First-principles data

1. ZrMn4Al [F-43m], (110) surface, ending in ZrMn2Al over 2 Mn: r2SCAN work function 3.9 eV